* La2Ru2CP2 [C2/m]: DFT (r2SCAN) density of states at the Fermi level 0.53 per eV per atom
* PuLa3S4 [C2/m]: DFT (r2SCAN) density of states at the Fermi level 0.58 per eV per atom
* Al3Ga3Zr2 [Pmmm]: DFT (r2SCAN) density of states at the Fermi level 0.45 per eV per atom
* GaNiIr2 [P4/mmm]: DFT (r2SCAN) density of states at the Fermi level 0.57 per eV per atom
* InAuY2 [Amm2]: DFT (r2SCAN) density of states at the Fermi level 0.63 per eV per atom
* CuCoScSi2 [I-4m2]: DFT (r2SCAN) density of states at the Fermi level 0.31 per eV per atom
* GaMg3Ca2 [Cm]: DFT (r2SCAN) density of states at the Fermi level 0.47 per eV per atom
* GaZn4Cu7 [P-1]: DFT (r2SCAN) density of states at the Fermi level 0.26 per eV per atom
* AgPt2Ca3 [P4/mmm]: DFT (r2SCAN) density of states at the Fermi level 0.27 per eV per atom
* Mg2Ag4Ga [P1]: DFT (r2SCAN) density of states at the Fermi level 0.27 per eV per atom
* Pd4ScLa [Cmcm]: DFT (r2SCAN) density of states at the Fermi level 0.35 per eV per atom
* Pd12TiHf3 [P4/mmm]: DFT (r2SCAN) density of states at the Fermi level 0.15 per eV per atom
* rock-salt ScSe: DFT (r2SCAN) density of states at the Fermi level 0.60 per eV per atom
* Mo2SrSi2C [P4/mmm]: DFT (r2SCAN) density of states at the Fermi level 0.41 per eV per atom
* SnAg4Se4 [Cmcm]: r²SCAN+rVV10 density of states at the Fermi level 0.010 per eV per atom
* Cu2IrSr [R3m]: DFT (r2SCAN) density of states at the Fermi level 0.43 per eV per atom